First-principles data

1. Li3CeBiAs (space group C2/m, monoclinic): PBEsol max. atomic spin moment ms 0.869 μB, excess enthalpy over a mechanical mixture of P-3m1 Li3CeAs2 and P-3m1 Li3CeBi2 18.75 meV per atom